compound, symmetry, case, method, result
tungstenite (tungsten disulfide), P6_3/mmc, "neutral tungsten vacancy defect, 24 atoms/cell", r²SCAN+D3(BJ), mean outward NN displacement Δr around the defect 0.016 Å; max. displacement of host atoms 0.095 Å
TaWCo6, P4/mmm, -, DFT (PBEsol), density of states within about 0.4 eV of the Fermi energy 0.905 states/eV per atom
monoclinic HfTi2N3, P2/m, "carbon at the nitrogen position (site 2 of 4), with 16.7% carbon", DFT (PBE), density of states within about 0.4 eV of the Fermi energy 0.396 states/eV per atom
rhombohedral BiSbSe2Te, R3m, -, SevenNet-0+D3(BJ) (machine-learned potential), softest optical mode frequency at q = 0 (negative if unstable) 38.84 cm-1